{"formula": "Ge(111) surface with H termination", "case": "reaction GeH3(g) + H* → GeH4(g) (abstraction by a radical) at a surface Ge atom, 1.25 nm² slab cell", "xc": "RPBE//r²SCAN+rVV10", "remark": "r2SCAN+rVV10 missed its lab check on barriers", "E_a (relative to the adsorbed state) [eV]": 0.13, "E_TS − E(separated reactants) [eV]": 0.24, "E_b,rev referenced to the adsorbed products [eV]": 0.81, "energetic span of the reaction path, desorption included (largest rise from any state to a later one) [eV]": 0.24}
{"formula": "H-covered Si(001)-2×1, strained by +3.0% in its plane", "case": "reaction H* + H* → H2(g) (recombinative desorption) with one atom from each of two neighbouring top atoms that aren't dimerised (SiH-H and SiH-H), 2.51 nm² cell", "xc": "HSE06-D3(BJ)//r²SCAN+rVV10", "remark": "r2SCAN+rVV10 missed its lab check on barriers; a lower path may exist", "ΔE‡ [eV]": 2.68, "E_b,rev referenced to the adsorbed products [eV]": 2.43}
{"formula": "a-SiO₂ slab with 4.1 surface OH per nm²", "case": "reaction O-H* + SiH2(NEt2)2 → O-SiH(NEt2)2* + H2 (SiH2(NEt2)2 = bis(diethylamino)silane), lateral cell area: 1.45 nm²", "xc": "ωB97M-V//r²SCAN+rVV10", "remark": "r2SCAN+rVV10 missed its lab check on barriers; one patch of a glass that a learned potential made; the adsorbed and transition states count from slightly different forms of the surface; the slab has a lower form", "activation energy E_a referenced to the adsorbed state [eV]": 1.50}
{"formula": "Si0.5Ge0.5(100)-(2×1), with one Cl on each dimer atom", "case": "etch step (*Ge)(*Si)GeCl2 + HCl(g) → (*Si)GeCl3 + *GeH (HCl breaking the Ge-Ge back bond; once the site has reacted with 1 Cl2), at the Ge that starts bonded to Cl at 2.18, Cl at 2.27, Si at 2.44 and Ge at 2.52 Å, whose 2.52 Å bond breaks, 1.22 nm² cell", "xc": "RPBE//r²SCAN+rVV10", "remark": "r2SCAN+rVV10 missed its lab check on barriers; includes the strain of a crowded layer; one random arrangement of the alloy", "forward barrier from the adsorbed state [eV]": 1.72, "energy of the transition state with respect to the infinitely separated reactants [eV]": 1.79, "reverse barrier [eV]": 1.29, "overall forward barrier (maximum energy rise between any two states in reaction order) [eV]": 1.79}
{"formula": "amorphous Si3N4 with 4.3 NH2 and 4.3 NH per nm²", "case": "reaction NH2* + aniline → NHPh* + NH3 (surface group's replacement), periodic cell with a 1.16 nm² cross section", "xc": "r²SCAN+rVV10", "remark": "not checked against measurements; a lower path may exist; its edge-sharing tetrahedra may be unusually reactive; one patch of a glass that a learned potential made", "forward barrier from the adsorbed state [eV]": 1.88, "barrier height measured from the separated reactants [eV]": 0.97, "reverse activation barrier E_a,r with respect to the adsorbed products [eV]": 1.77, "overall barrier for reaction and desorption, taken as the largest uphill energy difference from any earlier to any later state [eV]": 1.88}